Computed values

[optB88-vdW//rev-vdW-DF2] *RuCl2(CO)3 → *RuCl2(CO)2 + *CO on the Al-terminated (100) facet of RuAl (remark: the same calculation in rev-vdW-DF2 missed its lab check; it probably has a faster way to split): activation energy from the adsorbed reactant = 0.82 eV, ETS relative to the gas-phase reactant = -3.79 eV
[rev-vdW-DF2] H abstraction from Mo(acac)3* by the Mo(110) surface to form Mo(CH3C(O)CC(CH3)O)(acac)2* and H*, acac: acetylacetonate (remark: this method missed its lab check): activation energy from the adsorbed reactant = 0.64 eV, ETS relative to the gas-phase reactant = -6.19 eV
[rev-vdW-DF2] loss of one H atom from adsorbed CH3C(N)NC(CH2)CH2O to the Cu(111) surface, leaving CH3C(N)NC(CH2)CHO* and H* (remark: this method missed its lab check): activation energy from the adsorbed reactant = 0.89 eV
[HSE06 on r2SCAN+rVV10 geometries] antipolar orthorhombic (Pbca) ZrO2 with Gd on 3.12% of the cation sites and Ta on 3.12% of the cation sites, stress-free, one quasi-random Zr30GdTaO64 cell (remark: not checked against measurements; 4f levels left out): top of the occupied states relative to that of the polar Pca2_1 phase, anion-aligned = -0.13 eV, anion-aligned conduction band edge, with the polar Pca21 phase's conduction band edge as zero = -0.12 eV
[r2SCAN+rVV10] a-SiOCN containing 11 at.% H (Si40O40N18C10H14 cell), one He atom, single-cell bottleneck in a ring containing 7 silicon, 2 nitrogen and 5 oxygen atoms, center-to-nearest-atom distance 1.76 Å in the pristine glass, closest approach 2.18 Å between He and O (remark: the glass is a bond-switching model): distance covered in the barrier-crossing hop = 6.1 Å, net displacement of the most displaced host atom in the barrier-crossing event = 0.0 Å, diffusion barrier of that individual hop from its less stable site, with coarser settings = 0.66 eV, Em of that single hop from its lower-energy site (coarser settings) = 0.67 eV
[transition-state theory with Eckart tunneling on ωB97M-V//ωB97X-D3(BJ)] bimolecular gas-phase abstraction step H + GeH4 → GeH3 + H2: log₁₀ of the rate coefficient in cm³ molecule⁻¹ s⁻¹ at 100 °C in the high-pressure limit = -11.4, log₁₀ of the rate coefficient in cm³ molecule⁻¹ s⁻¹ at 200 °C in the high-pressure limit = -11.0, log₁₀ of the rate coefficient in cm³ molecule⁻¹ s⁻¹ at 300 °C in the high-pressure limit = -10.7, log₁₀ of the rate coefficient in cm³ molecule⁻¹ s⁻¹ at 400 °C in the high-pressure limit = -10.5
[PBE0-D3(BJ)] gas-phase reaction Al(C2H5)2(EtCp) → Al(C2H5)2(CH3) + cyclo[C(CH2)CHCHCHCH] (remark: not checked against measurements): ΔH_rxn at 298 K = 172.3 kJ/mol, reaction entropy ΔS at T = 298 K and p = 1 bar = 203 J/(mol K)
[ωB97M-V//ωB97X-D3(BJ)] gas-phase dissociative ionization e⁻ + SiCl3(NHtBu) → SiCl3⁺ + NHtBu + 2 e⁻ (remark: not checked against measurements): minimum energy thermochemically required for the reaction at 0 K = 12.31 eV